Relaxed structures from a DFT study of PF adsorbed on Si-terminated Mo5Si3(110)

They can include metastable forms and reference structures, such as a clean host or a free molecule. Learned potentials proposed many of the starting structures, and made any amorphous part.

A slab (FMo30PSi24), relaxed in rev-vdW-DF2 with the first 21 atoms held:
56
Lattice="10.0396 0 0 -0.743 10.012 0 0 0 22.5" pbc="T T F"
Si 9.141 0.834 6
Si 7.344 2.503 6
Si 5.547 4.172 6
Si 3.75 5.84 6
Si 1.953 7.509 6
Si 0.156 9.178 6
Mo 6.842 0.161 7.01
Mo 1.4 1.508 7.01
Mo 3.248 3.498 7.01
Mo 7.846 4.845 7.01
Mo -0.346 6.835 7.01
Mo 4.251 8.183 7.01
Si 4.121 0.834 7.129
Si 0.527 4.172 7.129
Si 6.973 7.509 7.129
Mo 8.93 2.409 8.058
Mo 5.758 2.597 8.058
Mo 5.335 5.746 8.058
Mo 2.164 5.935 8.058
Mo 1.741 9.083 8.058
Mo 8.61 9.272 8.058
Mo 4.997 0.021 9.427
Si 0.79 0.833 9.389
Si 7.468 0.838 9.376
Mo 3.227 1.665 9.441
Si 3.876 4.156 9.389
Si 7.213 4.181 9.374
Mo -0.37 5.004 9.417
Mo 7.845 6.699 9.419
Si 0.269 7.515 9.374
Si 3.623 7.509 9.376
Mo 6.083 8.335 9.426
Mo 1.394 3.366 9.527
Mo 8.967 2.444 10.711
Mo 5.752 2.607 10.734
Mo 5.333 5.756 10.718
Mo 2.131 5.896 10.71
Mo 1.732 9.088 10.734
Mo 8.599 9.273 10.718
Mo 6.819 0.159 11.72
Mo 7.819 4.869 11.728
Mo -0.371 6.86 11.728
Mo 4.251 8.207 11.72
Si 4.117 0.839 11.796
Si 6.965 7.516 11.828
Mo 1.371 1.429 11.856
Mo 3.321 3.534 11.857
Si 0.376 4.312 11.941
Si 9.087 0.826 12.741
Si 7.37 2.502 12.725
Si 3.755 5.897 12.741
Si 1.956 7.483 12.726
Si 5.596 4.191 12.814
Si 0.139 9.125 12.815
P 1.632 3.143 13.443
F 1.462 3.301 15.041

A slab (FMo30PSi24), relaxed in rev-vdW-DF2 with the first 21 atoms held:
56
Lattice="10.0396 0 0 -0.743 10.012 0 0 0 22.5" pbc="T T F"
Si 9.141 0.834 6
Si 7.344 2.503 6
Si 5.547 4.172 6
Si 3.75 5.84 6
Si 1.953 7.509 6
Si 0.156 9.178 6
Mo 6.842 0.161 7.01
Mo 1.4 1.508 7.01
Mo 3.248 3.498 7.01
Mo 7.846 4.845 7.01
Mo -0.346 6.835 7.01
Mo 4.251 8.183 7.01
Si 4.121 0.834 7.129
Si 0.527 4.172 7.129
Si 6.973 7.509 7.129
Mo 8.93 2.409 8.058
Mo 5.758 2.597 8.058
Mo 5.335 5.746 8.058
Mo 2.164 5.935 8.058
Mo 1.741 9.083 8.058
Mo 8.61 9.272 8.058
Si 0.772 0.835 9.382
Si 7.459 0.821 9.408
Mo 3.239 1.654 9.418
Mo 1.408 3.354 9.427
Si 3.873 4.174 9.382
Si 7.22 4.171 9.38
Mo -0.354 4.99 9.426
Mo 7.855 6.689 9.409
Si 0.28 7.51 9.38
Si 3.639 7.519 9.408
Mo 6.088 8.331 9.433
Mo 5.008 0.011 9.456
Mo 8.938 2.42 10.712
Mo 5.754 2.573 10.733
Mo 5.336 5.77 10.741
Mo 2.153 5.925 10.712
Mo 1.765 9.089 10.733
Mo 8.586 9.271 10.74
Mo 1.405 1.52 11.735
Mo 3.237 3.492 11.735
Mo 7.846 4.857 11.732
Mo -0.358 6.834 11.732
Si 4.075 0.877 11.81
Si 0.524 4.175 11.84
Si 7.016 7.469 11.781
Mo 6.846 0.174 11.896
Mo 4.238 8.177 11.896
Si 5.545 4.173 12.747
Si 0.154 9.18 12.747
Si 9.169 0.852 12.77
Si 7.362 2.544 12.761
Si 3.734 5.81 12.77
Si 1.913 7.488 12.761
P 5.116 9.232 13.876
F 6.177 8.249 14.687

A slab (FMo30PSi24), relaxed in rev-vdW-DF2 with the first 21 atoms held:
56
Lattice="10.0396 0 0 -0.743 10.012 0 0 0 22.5" pbc="T T F"
Si 9.141 0.834 6
Si 7.344 2.503 6
Si 5.547 4.172 6
Si 3.75 5.84 6
Si 1.953 7.509 6
Si 0.156 9.178 6
Mo 6.842 0.161 7.01
Mo 1.4 1.508 7.01
Mo 3.248 3.498 7.01
Mo 7.846 4.845 7.01
Mo -0.346 6.835 7.01
Mo 4.251 8.183 7.01
Si 4.121 0.834 7.129
Si 0.527 4.172 7.129
Si 6.973 7.509 7.129
Mo 8.93 2.409 8.058
Mo 5.758 2.597 8.058
Mo 5.335 5.746 8.058
Mo 2.164 5.935 8.058
Mo 1.741 9.083 8.058
Mo 8.61 9.272 8.058
Si 0.778 0.828 9.375
Si 7.45 0.83 9.387
Mo 3.241 1.652 9.419
Mo 1.415 3.347 9.428
Si 3.88 4.168 9.375
Si 7.223 4.168 9.378
Mo -0.352 4.988 9.429
Mo 7.863 6.682 9.399
Si 0.283 7.506 9.378
Si 3.63 7.527 9.387
Mo 5.012 0.007 9.457
Mo 6.095 8.324 9.486
Mo 8.94 2.409 10.708
Mo 5.764 2.586 10.746
Mo 5.338 5.765 10.738
Mo 2.164 5.924 10.708
Mo 1.753 9.078 10.746
Mo 8.591 9.268 10.738
Mo 1.42 1.52 11.721
Mo 3.238 3.477 11.722
Mo 7.852 4.849 11.728
Mo -0.349 6.828 11.727
Si 4.09 0.863 11.781
Si 0.526 4.173 11.84
Si 7.049 7.438 11.795
Mo 6.927 0.216 11.895
Mo 4.203 8.093 11.895
Si 5.548 4.177 12.744
Si 0.15 9.176 12.744
Si 9.218 0.878 12.786
Si 7.382 2.562 12.8
Si 3.711 5.76 12.786
Si 1.896 7.467 12.8
P 5.494 8.882 13.642
F 6.227 8.201 14.915

A slab (FMo30PSi24), relaxed in rev-vdW-DF2 with the first 21 atoms held:
56
Lattice="10.0396 0 0 -0.743 10.012 0 0 0 22.5" pbc="T T F"
Si 9.141 0.834 6
Si 7.344 2.503 6
Si 5.547 4.172 6
Si 3.75 5.84 6
Si 1.953 7.509 6
Si 0.156 9.178 6
Mo 6.842 0.161 7.01
Mo 1.4 1.508 7.01
Mo 3.248 3.498 7.01
Mo 7.846 4.845 7.01
Mo -0.346 6.835 7.01
Mo 4.251 8.183 7.01
Si 4.121 0.834 7.129
Si 0.527 4.172 7.129
Si 6.973 7.509 7.129
Mo 8.93 2.409 8.058
Mo 5.758 2.597 8.058
Mo 5.335 5.746 8.058
Mo 2.164 5.935 8.058
Mo 1.741 9.083 8.058
Mo 8.61 9.272 8.058
Mo 5.002 0.016 9.426
Si 0.774 0.834 9.379
Si 7.467 0.837 9.382
Mo 3.24 1.653 9.426
Mo 1.41 3.352 9.409
Si 3.874 4.172 9.379
Si 7.234 4.182 9.408
Mo -0.358 4.993 9.435
Si 0.27 7.495 9.408
Si 3.624 7.509 9.382
Mo 6.09 8.329 9.417
Mo 7.859 6.686 9.457
Mo 8.929 2.433 10.741
Mo 5.748 2.589 10.711
Mo 5.359 5.751 10.733
Mo 2.14 5.933 10.741
Mo 1.75 9.094 10.711
Mo 8.606 9.248 10.733
Mo 6.833 0.156 11.735
Mo 1.402 1.519 11.731
Mo 3.237 3.496 11.732
Mo 4.256 8.192 11.736
Si 4.119 0.837 11.84
Si 0.57 4.131 11.784
Si 6.926 7.553 11.809
Mo 7.832 4.841 11.895
Mo -0.342 6.849 11.896
Si 9.14 0.835 12.748
Si 3.749 5.841 12.748
Si 7.327 2.473 12.771
Si 5.507 4.15 12.761
Si 1.982 7.529 12.771
Si 0.174 9.219 12.761
P 8.702 5.902 13.876
F -0.279 4.919 14.692
